DFT results

Crystal, Symmetry, Theory, Remark, Result
ordered PbHgS0.5Te1.5, R3m, DFT-PBEsol, -, formation energy -0.1 eV per atom
Mn2FePb, P4/mmm, mBEEF, doubtful, cell volume per atom 17 Å³ per atom